Si3GeC2 (#9) / PET-OMat-S (machine-learned potential) / formation energy from the elements 0.11 eV per atom